{"compound": "gaseous TiFCl3", "system": "name: trichlorofluorotitanium", "method": "binary-encounter-Bethe (BEB) theory on G0W0 levels//ωB97X-D3(BJ)", "remark": "not checked against measurements", "total electron impact ionisation cross-section at 200 eV [Å²]": 11.0, "total electron impact ionisation cross-section at 500 eV [Å²]": 6.57, "total electron impact ionisation cross-section at 1000 eV [Å²]": 4.01}